Simulation summary

Compound  Space group  Case  Theory  Result
Cu2TiS4  #74  -  r²SCAN  formation energy per atom -0.77 eV/atom
AgGa7Si8O28  P1  -  r²SCAN  calculated VBM–CBM gap 0.72 eV
Y3CoO6  #148  -  r2SCAN+rVV10  mean atomic volume 12.9 A^3/atom
SrLaNiRuO6  Cm  (010) surface  r²SCAN  surface energy per unit area 1.38 J/m^2